First-principles data

crystal	symmetry	method	calculated band gap [eV]
Ba3Cu4As4	C2/m	DFT (r2SCAN)	0.00
LiCdBO3	P-1	hybrid DFT (HSE06)	4.21